DFT results

Calculations on Sn substituting for Ga near the a-Al2O3/a-InGa3Zn2O8 interface (interface 1, depth 6.3 Å into a-InGa3Zn2O8, 4 oxygen neighbors) with HISS (remark: one site in one model; shallow levels aren't counted) yield a stable charge across the gap of amorphous InGa3Zn2O8 of 1 e.